DFT results

Compound, Symmetry, System, Functional, Remark, Result
TeS2, "R-3m, rhombohedral", -, HSE06+D3, -, a 3.770 Å; length of lattice vector c 18.46 Å; volumetric mass density 4.202 g/cm³; ⟨d_NN⟩ 2.653 Å; distance from sulfur to the closest atom in its first coordination shell 2.653 Å; maximum first-shell S–neighbour separation r_max 2.653 Å
tetragonal SrHfO3, -, +1.5% biaxial strain parallel to (110), r2SCAN, without LO-TO splitting, highest-frequency Γ mode without LO–TO splitting 807 1/cm
Ba2ZnGe (barium zinc germanide), "R3m, rhombohedral", -, BEEF-vdW, -, E_form -0.38 eV/atom
InGa2NAs2, Imm2, -, PBEsol, -, density of states N(E) averaged over approximately E_F ± 0.2 eV 0.092 states/eV per atom; shear modulus (VRH average) 40.10 GPa; aggregate Young's modulus Y (VRH) 103.8 GPa; ν_H 0.294; Vickers hardness (empirical model) 6.055 GPa; longitudinal wave velocity of the polycrystalline aggregate 4.861 km/s